## zinc blende AlP, sulfur incorporated on the phosphorus sublattice
HSE06 results
remark: a further charge may be stable; this method missed its lab check
most positive stable charge state: 1 e
lower limit of the stable charge states: 0.00 e

## CuAu-ordered Ga$_{0.5}$Al$_{0.5}$As, carbon interstitial, ordered phase of the alloy
HSE06 results
remark: a lower state may be missing; this method missed its lab check
most positive stable charge state: 1 e
lower limit of the stable charge states: -2 e

## HfSiO$_{4}$ (I4$_{1}$/amd), phosphorus incorporated on the oxygen sublattice
DD-RSH-CAM results
remark: a further charge may be stable; this method missed its lab check
most positive stable charge state: 5 e
lower limit of the stable charge states: -1 e

## ZrO$_{2}$ (P4$_{2}$/nmc), fluorine interstitial
r²SCAN with HSE06 band edges results
remark: a lower state may be missing; a further charge may be stable
most positive stable charge state: 3 e
lower limit of the stable charge states: -1 e

## GeSi3 (P-4m2), Pd on Ge's site, an ordered alloy
DD-RSH-CAM results
remark: this method missed its lab check
most positive stable charge state: 1 e

## 4H-SiC (P63mc), Sb on C's site, on the 2b site with 4 Si neighbours at a mean 1.88 Å
HSE06 results
remark: a further charge may be stable; this method missed its lab check
most positive stable charge state: 1 e
lower limit of the stable charge states: 0.00 e

## hexagonal La2O3 (P-3m1), interstitial Ta
DD-RSH-CAM results
remark: a lower state may be missing; a further charge may be stable; this method missed its lab check
most positive stable charge state: 5 e
lower limit of the stable charge states: 0.00 e

## B-Ta$_{2}$O$_{5}$, tin incorporated on the tantalum sublattice
r²SCAN with HSE06 band edges results
remark: a further charge may be stable; this method missed its lab check
most positive stable charge state: 0.00 e
lower limit of the stable charge states: -1 e